Task: estimate the DFT-r2SCAN result for ScRuGe (space group P-62m).
Answer: ratio of the second-largest to the largest principal plasma energy 0.14, total solar absorptance of a smooth, flat surface 46 %, visible light transmittance of a film 10 nm thick 26 %, localized surface plasmon resonance quality factor −ε1/ε2 at 633 nm 0.00, 633 nm reflectivity 54 % and reflectance contrast between polarisations at 633 nm 6 points

Task: estimate the r2SCAN+rVV10 result for Li2MgHfS4 (space group C2/m).
Answer: calculated band-gap energy 1.65 eV

Q: What does G0W0 from r2SCAN give for NaNb2O4 (space group Imm2, orthorhombic)?
A: The reduction in band dispersion at EF by G₀W₀ corrections to r²SCAN is 1 %, the width of the occupied bands in r²SCAN-based single-shot GW is 0.67 eV and the quasiparticle residue ZF at the Fermi surface in G₀W₀ starting from r2SCAN is 0.586.

Q: What does isotropic Eliashberg theory in r2SCAN give for Y3Se4 (space group Cmmm, orthorhombic)?
A: The r2SCAN-based isotropic Migdal–Eliashberg critical temperature corrected for spin-orbit interaction where applicable is 0.0 K.

Task: estimate the linear response in r2SCAN result for cubic YSn3.
Answer: electron-phonon coupling constant λ (r2SCAN) 1.30

Task: estimate the Eliashberg theory (on r2SCAN's linear response, with PBEsol's spin-orbit correction) result for ZrTa2C3 (space group Immm, orthorhombic).
Answer: clean-limit coherence length 99 nm, λep⟨(ħω)²⟩ in r²SCAN, including any correction for spin–orbit coupling 1224 meV² and r2SCAN logarithmically averaged phonon energy ħω_log, with the spin-orbit coupling correction if any 24.4 meV

Q: What does r2SCAN, harmonic give for Zr3ZnO (space group Cmcm, orthorhombic)?
A: The ω_max (r2SCAN) is 428 cm-1, the minimum r2SCAN phonon frequency at cell-doubling zone-boundary points (negative if imaginary) is 58 cm-1, the ω_upper/ω_lower of the lowest phonon gap (r2SCAN, 1 if none) is 1.57 and the volumetric heat capacity at 298 K in the harmonic approximation (r2SCAN) is 2.215 MJ/(m³·K).

Task: estimate the DFT-r2SCAN result for zinc-blende CdTe (space group F-43m) (temperature: 300).
Answer: lattice thermal conductivity along the c axis at room temperature (BTE, r2SCAN) 6.14 W/m-K
Experimentally, it has a thermal conductivity of 0.06 W/(cm K) (zincblende).

Q: What does DFT-r2SCAN give for the (113) face of Cu2HgSiTe2Se2 (space group Fmm2, orthorhombic)?
A: The γ_surf is 0.33 J/m^2.

Task: estimate the r2SCAN+rVV10 result for V5S8 (pentavanadium octasulfide) (space group C2/m, monoclinic).
Answer: magnetic moment 0.00 μB/atom

Task: estimate the DFT-r2SCAN result for rhombohedral lanthanum cobalt oxide.
Answer: magnetic moment 0.00 μB/atom
As measured, LaCoO3 (phase not stated) has a saturation moment per atom of 0.14 μB (epitaxial film under tensile strain).

Q: What does DFT-HSE06 give for Mg2NbN3 (space group P2_1/c, monoclinic)?
A: The calculated minimum direct band gap is 2.46 eV, the ρ is 4.87 g/cc and the decomposition energy ΔEd (compound minus competing phases) is 11 meV/atom.

Q: What does ensemble Monte Carlo (on r2SCAN's valleys corrected by HSE06) give for LuCuO2 (space group R-3m, rhombohedral) (remark: with imaginary phonons left out)?
A: The electron drift velocity reduction from E_peak to 2E_peak is 7 %, the peak electron drift velocity is 0.92 10⁷ cm/s, the electric field to reach 90% of the maximum electron drift velocity is 250 kV/cm, the MC-simulated electron mobility μn along the applied field is 75 cm2/V·s, the average electron energy at 300 kV/cm is 0.112 eV and the average electron velocity over the first 50 nm at 300 kV/cm is 0.885 10⁷ cm/s.

Q: What does DFT-r2SCAN give for the (110) face of TaZn2Al (space group P4/mmm, tetragonal)?
A: The γ_surf is 2.09 J/m^2.

Q: What does DFT-r2SCAN give for TaVCo4 (space group F-43m, cubic)?
A: The ρ is 10.55 g/cc, the decomposition energy ΔEd (compound minus competing phases) is 55 meV/atom, the cohesive energy is 5.30 eV atom⁻¹ and the density of states at the Fermi energy is 0.82 per eV per atom.

Q: What does DFT-HSE06 give for Cu2CdGeTe3S (space group Cm)?
A: The volume per atom is 26.5 Å³/atom.

Task: estimate the derived from AMSET without the carriers' screening of phonons (r2SCAN's bands fitted to HSE06's, with spin-orbit coupling), and from the phonons' Boltzmann equation (r2SCAN) result for ordered Mg0.75Zn0.25Te (space group P-43m, cubic).
Answer: maximum p-type thermoelectric figure of merit at 900 K (κL scaled from 300 K) 0.285

Q: What does Eliashberg theory (on r2SCAN's linear response, with PBEsol's spin-orbit correction) give for Sc5AsTe5 (space group C2/m, monoclinic)?
A: The linear specific heat coefficient γel (r2SCAN, incl. any SOC correction) is 13.73 mJ/(mol K²), the superconducting transition temperature from anisotropic Eliashberg theory in r2SCAN, including any correction for spin-orbit coupling is 0.0 K, the electron-phonon coupling constant is 0.24, the isotropic Migdal–Eliashberg critical temperature is 0.0 K, the λep⟨(ħω)²⟩ in r²SCAN, including any correction for spin–orbit coupling is 89 meV² and the r2SCAN logarithmically averaged phonon energy ħω_log, with the spin-orbit coupling correction if any is 15.8 meV.

Task: estimate the DFT-r2SCAN result for Ga2Si2O7 (space group P2_1/c, monoclinic).
Answer: r2SCAN phonon thermal conductivity in the a direction at room temperature from Boltzmann transport theory 10.73 W/m-K, b-axis lattice thermal conductivity at room temperature from the Boltzmann transport equation with r2SCAN 10.48 W/m-K, lattice thermal conductivity along the c axis at room temperature (BTE, r2SCAN) 8.99 W/m-K, Λ50 at room temperature (phonon BTE, r2SCAN) 77.7 nm, Tr(κL)/3 of the isotopically pure material at room temperature (BTE, r2SCAN functional) 10.28 W/m-K and fractional four-phonon contribution to the inverse lifetime of heat-carrying phonons at room temperature from Boltzmann transport theory at the r2SCAN level 6.0 %

Task: estimate the band alignment in G0W0 (on r2SCAN's bands) result for the (100) face of pyrite-type CdSe2 (space group Pa-3, cubic).
Answer: G0W0 ionization potential 5.75 eV and EA (G0W0) 4.13 eV

Task: estimate the DFT-r2SCAN result for the (111) face of A15 Nb3Bi.
Answer: γ_surf 1.90 J/m^2

Task: estimate the DFT-PBEsol result for Ca3Pd2Ga2 (space group Pbcm).
Answer: ρ 5.09 g/cc, decomposition energy ΔEd (compound minus competing phases) -23 meV/atom and density of states at the Fermi energy 0.46 per eV per atom

Q: What does DFT-r2SCAN give for the (100) face of PtSiSb (space group Pbca, orthorhombic)?
A: The γ_surf is 1.29 J/m^2.

Task: estimate the DFT-HSE06 result for K2SnTe5 (space group I4/mcm, tetragonal) (temperature: 300).
Answer: HSE06 lattice thermal conductivity κ_lat in the c direction at room temperature from the phonon Boltzmann equation 0.88 W/m-K

Task: estimate the DFT-PBEsol result for La4ON2 (space group R-3m, rhombohedral).
Answer: calculated band-gap energy 0.00 eV

Q: What does DFT-HSE06 give for In6IrO12 (space group R-3, rhombohedral) (temperature: 300)?
A: The relative weight of the four-phonon channel in the scattering of phonons that carry heat, from HSE06-based Boltzmann transport at room temperature is 14.9 % and the Λ at κ_cum/κL = 0.5 (HSE06 phonon BTE, 300 K) is 43.9 nm.

Task: estimate the r2SCAN+rVV10 result for CsNa2AsO4 (space group P2_1/m, monoclinic).
Answer: ρ 3.94 g/cc, decomposition energy ΔEd (compound minus competing phases) 77 meV/atom and cohesive energy 4.03 eV atom⁻¹

Q: What does DFT-r2SCAN give for NaNbO2 (space group P6_3/mmc, hexagonal)?
A: The ρ is 5.64 g/cc, the decomposition energy ΔEd (compound minus competing phases) is -88 meV/atom and the cohesive energy is 5.76 eV atom⁻¹.

Task: estimate the DFT-r2SCAN result for the (201) face of ordered Mg2In2.5Al0.5 (space group P4/m, tetragonal).
Answer: γ_surf 0.57 J/m^2

Task: estimate the DFT-r2SCAN result for orthorhombic Bi5O7I.
Answer: bulk modulus B 25 GPa

Q: What does DFT-r2SCAN give for BaMnS2 (space group Pnma, orthorhombic)?
A: The ρ is 4.18 g/cc, the decomposition energy ΔEd (compound minus competing phases) is -11 meV/atom and the cohesive energy is 4.60 eV atom⁻¹.
Measurements on it find a density of 4.11 g/cm³ (SrZnO2 type, pycnometry).

Task: estimate the r2SCAN, from the optical spectrum result for antiperovskite Pr3SnN.
Answer: intraband plasma energy ħω_p 4.15 eV